GdBe13 (space group Fm-3c, cubic) by r2SCAN+rVV10 => ρ 3.43 g/cm³, formation energy ΔEcp relative to the most competing phases -109 meV atom⁻¹, E_coh per atom 4.10 eV per atom, density of states at the Fermi level 0.22 per eV per atom [experiment: density 3.363 g/cm³ (X-ray density)]
β-BiI (space group C2/m, monoclinic) by r2SCAN+rVV10 => ρ 6.95 g/cm³, formation energy ΔEcp relative to the most competing phases 13 meV atom⁻¹, E_coh per atom 2.33 eV per atom
NiAs-type MnSe by r2SCAN+rVV10 => ρ 5.72 g/cm³, formation energy ΔEcp relative to the most competing phases -158 meV atom⁻¹, E_coh per atom 4.01 eV per atom [experiment: MnSe (Fm-3m): density 5.55 g/cm³ (288 K), cohesive energy 680 kJ/mol (heats of formation)]
AgAsSe2 (space group P21/c, monoclinic) by r²SCAN => ρ 5.08 g/cm³, formation energy ΔEcp relative to the most competing phases 40 meV atom⁻¹, E_coh per atom 2.81 eV per atom
BaAu2P4 (space group Fddd, orthorhombic) by r²SCAN => ρ 6.67 g/cm³, E_coh per atom 3.79 eV per atom
perovskite KVF3 (space group Pm-3m) by r²SCAN => ρ 3.47 g/cm³, formation energy ΔEcp relative to the most competing phases -31 meV atom⁻¹, E_coh per atom 4.73 eV per atom
NaCaMgPt2 (space group Imm2, orthorhombic) by r²SCAN => ρ 7.50 g/cm³, formation energy ΔEcp relative to the most competing phases 75 meV atom⁻¹, E_coh per atom 3.93 eV per atom, density of states at the Fermi level 0.30 per eV per atom
Li2NiMn3O8 (space group R-3m, rhombohedral) by r2SCAN+U => ρ 4.43 g/cm³
BaTa2O6 (space group P-31m, trigonal) by r²SCAN => ρ 7.02 g/cm³, formation energy ΔEcp relative to the most competing phases 17 meV atom⁻¹, E_coh per atom 7.15 eV per atom [experiment: BaTa2O6 (hexagonal, P6/mmm): density 7.65 g/cm³ (experimental density)]
Ca2MnFeO5 (space group Ima2, orthorhombic) by r2SCAN+U => ρ 4.07 g/cm³, formation energy ΔEcp relative to the most competing phases 8 meV atom⁻¹
AgBa2SbO6 (space group I4/m) by r2SCAN+rVV10 => ρ 6.93 g/cm³, E_coh per atom 4.73 eV per atom
NiTa2O6 (space group P42/mnm, tetragonal) by GGA-PBE => ρ 8.24 g/cm³, formation energy ΔEcp relative to the most competing phases 35 meV atom⁻¹, E_coh per atom 6.78 eV per atom
Cd2SiS4 (space group I-42m, tetragonal) by r²SCAN => ρ 3.65 g/cm³, formation energy ΔEcp relative to the most competing phases -1 meV atom⁻¹, E_coh per atom 3.46 eV per atom
KCuSe (space group P63/mmc, hexagonal) by r²SCAN => ρ 4.18 g/cm³, E_coh per atom 3.23 eV per atom
ordered SrHf0.5Ti0.5O3 (space group I4/m, tetragonal) by r²SCAN => ρ 6.46 g/cm³, formation energy ΔEcp relative to the most competing phases 13 meV atom⁻¹, E_coh per atom 6.71 eV per atom
BaLaMgRuO6 (space group R3) by r²SCAN => ρ 6.52 g/cm³, formation energy ΔEcp relative to the most competing phases 15 meV atom⁻¹, E_coh per atom 5.75 eV per atom
Sr3GaN3 (space group P63/m, hexagonal) by GGA-PBE => ρ 4.55 g/cm³, formation energy ΔEcp relative to the most competing phases -39 meV atom⁻¹, E_coh per atom 3.95 eV per atom [experiment: density 4.616 g/cm³ (hexagonal, 235 K, X-ray density)]
FePO4 (space group P63, hexagonal) by r2SCAN+U => ρ 2.37 g/cm³, formation energy ΔEcp relative to the most competing phases 37 meV atom⁻¹ [experiment: FePO4 (phase not stated): density 3.04 g/cm³]
NaCl-type CsF by r²SCAN => ρ 4.65 g/cm³, E_coh per atom 3.64 eV per atom [experiment: density 4.64 g/cm³ (single crystal), cohesive energy 3.56 eV per atom]
KIr2Si2 (space group I4/mmm, tetragonal) by r²SCAN => ρ 8.60 g/cm³, E_coh per atom 5.44 eV per atom, density of states at the Fermi level 0.40 per eV per atom
HgTa3S6 (space group P-62m, hexagonal), non-spin-polarized by r²SCAN => ρ 6.88 g/cm³, E_coh per atom 5.27 eV per atom, density of states at the Fermi level 0.33 per eV per atom
HoCo2Si2 (space group I4/mmm, tetragonal) by GGA-PBE => ρ 7.74 g/cm³, formation energy ΔEcp relative to the most competing phases -83 meV atom⁻¹, density of states at the Fermi level 0.55 per eV per atom
Cs2LiMnCl6 (space group P42/mnm) by GGA-PBE => ρ 3.18 g/cm³, formation energy ΔEcp relative to the most competing phases 29 meV atom⁻¹, E_coh per atom 3.17 eV per atom
Li2CuInAs2 (space group I-42d) by r2SCAN+rVV10 => ρ 5.23 g/cm³, formation energy ΔEcp relative to the most competing phases 32 meV atom⁻¹, E_coh per atom 3.16 eV per atom